Simulation summary

[PET-OMat-S+D3(BJ) (machine-learned potential)] Na2SiN2 (C2/m, #12): lowest Γ-point phonon frequency excluding acoustic modes (imaginary reported as negative) = 125.4 cm-1
[SevenNet-0 (machine-learned potential)] TaW2Pb (Ama2) (remark: doubtful: it relaxed to a cell whose proportions differ from the given one's by over 8%): lowest Γ-point phonon frequency excluding acoustic modes (imaginary reported as negative) = -30.31 cm-1
[rVV10] Zr4SSe6Te (P3m1): lowest Γ-point phonon frequency excluding acoustic modes (imaginary reported as negative) = 16.64 cm-1
[PET-MAD-S 1.6 (machine-learned potential)] Y3InN2 (P6_3/mmc, #194): lowest Γ-point phonon frequency excluding acoustic modes (imaginary reported as negative) = 41.66 cm-1
[MACE-MPA-0 (machine-learned potential)] CoZnAl2 (Cmcm): lowest Γ-point phonon frequency excluding acoustic modes (imaginary reported as negative) = 82.01 cm-1
[PET-OMat-S (machine-learned potential)] Au2CuGa (P4/mmm, #123): lowest Γ-point phonon frequency excluding acoustic modes (imaginary reported as negative) = 19.77 cm-1
[rVV10] CH3N3O2Se (P-1, #2), at a pressure of 2 GPa: lowest Γ-point phonon frequency excluding acoustic modes (imaginary reported as negative) = 53.81 cm-1
[HSE06 hybrid DFT] HfMn2As2 (I4/mmm, #139): lowest Γ-point phonon frequency excluding acoustic modes (imaginary reported as negative) = 77.81 cm-1
[DFT-LDA] ZrCdAl2 (P4/mmm, #123): lowest Γ-point phonon frequency excluding acoustic modes (imaginary reported as negative) = 127.6 cm-1
[r²SCAN+D3(BJ)] C6H16ClN (P31c), at 0.5 GPa: lowest Γ-point phonon frequency excluding acoustic modes (imaginary reported as negative) = 44.10 cm-1
[DFT (PBEsol)] CaFePdGe2 (I-4m2, #119) (remark: not the ground state): lowest Γ-point phonon frequency excluding acoustic modes (imaginary reported as negative) = 105.5 cm-1
[MACE-MPA-0 (machine-learned potential)] SnGeO3 (Cmcm, #63): lowest Γ-point phonon frequency excluding acoustic modes (imaginary reported as negative) = 70.86 cm-1
[HSE06 hybrid DFT] Cu5RuAl6 (Cmmm, #65): lowest Γ-point phonon frequency excluding acoustic modes (imaginary reported as negative) = 66.03 cm-1
[DFT (PBEsol)] Pb7SnS8 (Fm-3m, #225): lowest Γ-point phonon frequency excluding acoustic modes (imaginary reported as negative) = -26.63 cm-1
[SevenNet-0 (machine-learned potential)] Mo4AuGeC2 (P-6m2, #187): lowest Γ-point phonon frequency excluding acoustic modes (imaginary reported as negative) = 48.16 cm-1
[PET-OMat-S (machine-learned potential)] In4AlAsSb4 (R3m, #160): lowest Γ-point phonon frequency excluding acoustic modes (imaginary reported as negative) = 23.73 cm-1
[DFT-LDA] ZnSc2O (R-3m, #166): lowest Γ-point phonon frequency excluding acoustic modes (imaginary reported as negative) = 134.1 cm-1
[PET-OMat-S (machine-learned potential)] W2CoNiSi2 (R-3m, #166): lowest Γ-point phonon frequency excluding acoustic modes (imaginary reported as negative) = 121.4 cm-1
[optB88-vdW] Sr4CuAuSb2 (P4/mmm): lowest Γ-point phonon frequency excluding acoustic modes (imaginary reported as negative) = 48.75 cm-1
[HSE06 hybrid DFT] WRhCoCu (F-43m, #216): lowest Γ-point phonon frequency excluding acoustic modes (imaginary reported as negative) = 153.2 cm-1
[MACE-MPA-0 (machine-learned potential)] Nb8Ni (I4/mmm, #139): lowest Γ-point phonon frequency excluding acoustic modes (imaginary reported as negative) = 79.72 cm-1
[HSE06 hybrid DFT] Au2Bi3 (P6_3/mmc, #194): lowest Γ-point phonon frequency excluding acoustic modes (imaginary reported as negative) = 27.39 cm-1
[r2SCAN meta-GGA] TiRuCoAl (Pmmm, #47): lowest Γ-point phonon frequency excluding acoustic modes (imaginary reported as negative) = 207.3 cm-1
[DFT (PBEsol)] MgZr3N4 (Pm-3m): lowest Γ-point phonon frequency excluding acoustic modes (imaginary reported as negative) = 189.3 cm-1
[rVV10] YFeC2 (P4/nmm, #129): lowest Γ-point phonon frequency excluding acoustic modes (imaginary reported as negative) = 109.5 cm-1
[PET-OMat-S (machine-learned potential)] W5Ag3 (Cmm2, #35): lowest Γ-point phonon frequency excluding acoustic modes (imaginary reported as negative) = -42.94 cm-1
[SevenNet-0 (machine-learned potential)] Hf3Co2Ni3 (P-62m) (remark: doubtful: it relaxed to a cell whose proportions differ from the given one's by over 8%): lowest Γ-point phonon frequency excluding acoustic modes (imaginary reported as negative) = 77.41 cm-1
[SevenNet-0 (machine-learned potential)] Y2RePt3Si4 (P-4m2, #115): lowest Γ-point phonon frequency excluding acoustic modes (imaginary reported as negative) = 48.68 cm-1
[MACE-MPA-0+D3(BJ) (machine-learned potential)] C4H10Br2CuN10 (P-1), at 2 GPa: lowest Γ-point phonon frequency excluding acoustic modes (imaginary reported as negative) = 55.23 cm-1
[SevenNet-0 (machine-learned potential)] Y8S3 (R-3m, #166): lowest Γ-point phonon frequency excluding acoustic modes (imaginary reported as negative) = 22.68 cm-1
[EAM (force field)] Pd7Ag4 (C2/m, #12): lowest Γ-point phonon frequency excluding acoustic modes (imaginary reported as negative) = 61.97 cm-1
[HSE06 hybrid DFT] UAg2Si2 (I4/mmm, #139) (remark: doubtful): lowest Γ-point phonon frequency excluding acoustic modes (imaginary reported as negative) = 95.41 cm-1